Simulation summary

cubic LaK2O6At [#225] / PET-MAD-S 1.6 (machine-learned potential) / lowest optical phonon at the zone centre (negative if imaginary) -56.42 cm⁻¹
LaAuS2 [C2/m] / PBEsol / lowest optical phonon at the zone centre (negative if imaginary) 50.66 cm⁻¹
RhPt3Sb8 [R-3] / PBEsol / lowest optical phonon at the zone centre (negative if imaginary) 71.42 cm⁻¹
Ba2RhPdGa [P4/nmm] / PBEsol / lowest optical phonon at the zone centre (negative if imaginary) 19.49 cm⁻¹
hexagonal GaLa6Sb2 [#189] / PBEsol / lowest optical phonon at the zone centre (negative if imaginary) 21.90 cm⁻¹
orthorhombic CoSeBr [#59] / rVV10 / lowest optical phonon at the zone centre (negative if imaginary) 68.85 cm⁻¹
rhombohedral Pd2MgSr [#166] / PBEsol / lowest optical phonon at the zone centre (negative if imaginary) 84.10 cm⁻¹
tetragonal SnNi2Y2 [#127] / SevenNet-l3i5 (machine-learned potential) / lowest optical phonon at the zone centre (negative if imaginary) 56.82 cm⁻¹
V5Ni [Cmmm] / PBEsol / lowest optical phonon at the zone centre (negative if imaginary) 146.5 cm⁻¹
rhombohedral Cr4V3 [#160] / SevenNet-l3i5 (machine-learned potential) / lowest optical phonon at the zone centre (negative if imaginary) 162.6 cm⁻¹
tetragonal Zr2Hf3C2N3 [#107] / SevenNet-0 (machine-learned potential) / lowest optical phonon at the zone centre (negative if imaginary) 68.24 cm⁻¹
tetragonal SnIn2Au4Sb [#139] / PBEsol / lowest optical phonon at the zone centre (negative if imaginary) 16.01 cm⁻¹
tetragonal B5N4P [#82] / PET-OMAD-S (machine-learned potential) / lowest optical phonon at the zone centre (negative if imaginary) 478.9 cm⁻¹
cubic SnCoRuMn [#216] / PBEsol / lowest optical phonon at the zone centre (negative if imaginary) 190.0 cm⁻¹
hexagonal ZnPt2Sc [#194] / PBEsol / lowest optical phonon at the zone centre (negative if imaginary) 54.32 cm⁻¹
CaNiSi3 [I4mm] / PET-OMat-S (machine-learned potential) / lowest optical phonon at the zone centre (negative if imaginary) 150.9 cm⁻¹